## clean Ru(0001) vs. amorphous HfO2 with 6.7 OH/nm², initial uptake of (cyclopentadienyl)tris(dimethylamido)hafnium after the inhibitor C6H6 (100 Pa; a full layer wherever it stays), precursor partial pressure 10 Pa
transition-state theory on r²SCAN+rVV10 (no better than guessing on published processes) results
remark: this method missed its lab check on sticking probabilities; first steps on ideal surfaces, not a film's selectivity; one patch of a glass that a learned potential made; this approach missed its lab check on selectivity; uptake on Ru(0001) is rough
lg of the substrate-to-substrate uptake rate ratio, Ru(0001) divided by HfO2, T = 150 °C: -21.3
lg of the substrate-to-substrate uptake rate ratio, Ru(0001) divided by HfO2, T = 250 °C: -19.3